First-principles data

An In atom (bonded to 5 O at 2.07 to 2.26 Å) in non-crystalline InGaZnO<sub>4</sub> (defect-free, quenched sample 7) was studied in r2SCAN with semicore states (remark: such values missed their lab check, which had only other elements; a learned potential made the glass), where its quadrupole coupling C_Q of ¹¹⁵In equals -188 MHz.